DFT results

Formula; Case; Method; Remark; Result
O-site vacancy in 5:1 Ga:Zn amorphous oxide (cation atomic ratio); 174-atom sample no. 1, Fermi level at the conduction band minimum, against ½O2; HSE; "a learned potential made the glass; not checked against measurements; corrected for the glass's own relaxation"; formation energy E^f[X^q] of the lowest-energy site, q = +2 3.25 eV
Ge-I; substitutional yttrium impurity, charge +1, Y relaxed off the site; r²SCAN + T-matrix; "not checked against measurements; rough, as an atom is too loosely held to be harmonic; sensitive to a small gap between the defect's levels"; phonon frequency at the scattering resonance 0.90 THz
amorphous SiO₂ film surface with an areal OH density of 4.1/nm²; "reaction [C5H13O2Si]* + Ru(tmm)(CO)3 → [C5H13O2Si]Ru(tmm)(CO)2* + CO (Ru(tmm)(CO)3 = tricarbonyl(trimethylenemethane)ruthenium) at a full inhibitor layer of trimethoxy(propyl)silane (bound by Si(nPr)(OMe)3 + H* → SiC5H13O2* + CH4O; 2.8 per nm²), less one molecule per cell,, 1.45 nm² cell, gas at 10 Pa"; transition-state theory on HSE06-D3(BJ)//r²SCAN+rVV10; "not checked against measurements; an unconfirmed saddle; one patch of a glass that a learned potential made; the slab has a lower form; with estimated vibrations"; "log10 of net reaction events per site per second at 150 °C, disregarding competing reactions -18.0; log10 of net reaction events per site per second at 250 °C, disregarding competing reactions -14.9; log10 of net reaction events per site per second at 350 °C, disregarding competing reactions -12.7"
decomposition of surface-bound CH₃C(CH₂)OH to CH₃C(CH)OH* and H* on Ru/Si-terminated CsCl-type RuSi (110); -; harmonic transition-state theory on optB88-vdW//rev-vdW-DF2; the same calculation in rev-vdW-DF2 missed its lab check on barriers; "200 °C forward rate constant, log10(k/s⁻¹) 2.0; 300 °C forward rate constant, log10(k/s⁻¹) 3.7; 400 °C forward rate constant, log10(k/s⁻¹) 5.0; log10 of the site-normalized backward rate constant in s⁻¹ at unit coverages, 300 °C 7.0; log10 of the reaction probability per gas-surface collision at 300 °C -5.6"